Calculated properties

Formula & Symmetry & System & Functional & Density of states within about 0.4 eV of the Fermi energy [states/eV per atom] \\
\hline
SrYAl4 & F-43m & neutral Sr vacancy, 24-atom cell & r2SCAN & 0.484 \\